cubic Co3Al (Fm-3m) was studied in AM05, where its average DOS within approximately ±0.2 eV of the Fermi level equals 1.253 states/eV per atom, its average vF equals 2.086 10⁵ m/s, its electron spin polarization in an energy window around EF equals -65.13 % and its largest local spin magnetic moment μ_spin equals 1.731 μ_B. rhombohedral LaNiCuGa (R3m) (-3% uniaxial strain parallel to [1-100]) was studied in r²SCAN, where its unit cell dimension c equals 14.87 angstrom, its ρ equals 7.340 g/cm^3, its average nearest-neighbor distance ⟨dNN⟩ equals 2.519 angstrom, its shortest center-to-vertex distance in the Ga coordination polyhedron equals 2.385 angstrom, its distance from gallium to the furthest atom in its first coordination sphere equals 2.516 angstrom and its avg. transverse strain εT equals 1.010 %. Within PBEsol, tetragonal Nb4Au (I4/m) is found to have a C33 of 246.6 GPa, a C44 of 64.53 GPa, a νH of 0.357, an aggregate compressional wave velocity VP of 4.957 km/s, a speed of sound (shear waves, polycrystal) of 2.340 km/s and a Debye temperature from elastic constants of 302.3 K. trigonal NaInGeF6 (P312) (constrained to the NaInSnF6 lattice) was studied in r²SCAN, where its average nearest-neighbor distance ⟨dNN⟩ equals 1.991 angstrom and its ⟨d⟩ from the Ge site to its 6 NNs equals 1.814 angstrom. hexagonal tungsten digermanide (P6222) was studied in SG4, where its average volume per atom equals 15 Å3/atom. trigonal LiAu2ZnAl (P3m1) (constrained to the MgAu2ZnAl lattice) was studied in PBEsol, where its ρ0 × λ (∥ c) equals 7.880 10⁻¹⁶ Ω m². orthorhombic Sr2CdO3 (Immm) (constrained to the Ca2CdO3 lattice) was studied in PBEsol (remark: without LO-TO splitting), where its highest-frequency Γ mode without LO–TO splitting equals 473 cm⁻¹. orthorhombic ordered Cs0.25Rb0.75Sr0.5Ca0.5As (Fmm2) was studied in r2SCAN+D3(BJ), where its CBM effective mass equals 0.25 m_0. Within HSE06, Si3C (P-3m1) is found to have a calculated electronic band gap of 0.0 eV. Within BEEF-vdW, CuFePtNi3 (P4mm) is found to have a net spin moment of 0.8 μB/atom. Within r2SCANh, hexagonal ordered Si0.5Sn0.5 (P63mc) ((0001) plane strained biaxially by -1%) is found to have a calculated smallest valence-to-conduction band gap at the same k-point of 1.288 eV, a strain-induced change in total energy of 2.705 meV per atom and an average of the two in-plane principal stresses (tension taken as positive) of -1.629 GPa. Ba2ErPO6 (Fm-3m) was studied in r²SCAN (remark: doubtful: the cells may be in different spin or electronic states, so their differences needn't come from the stated change), where its formation energy from the elements equals -3.0 eV atom⁻¹. Within PET-OMAD-S (machine-learned potential), CaMgSe2 (P4/mmm) is found to have an excess enthalpy over a mechanical mixture of Fm-3m MgSe and Fm-3m CaSe of 53.03 meV per atom. ZrNb2Se4Te2 (P3m1) was studied in LDA, where its average DOS within approximately ±0.2 eV of the Fermi level equals 0.620 states/eV per atom. cubic Cd7Sn (Fm-3m) was studied in rVV10, where its calculated electronic band gap equals 0.0 eV. Within BLYP+D3, tetragonal POCl (P4/nmm) is found to have an average volume per atom of 16 Å3/atom.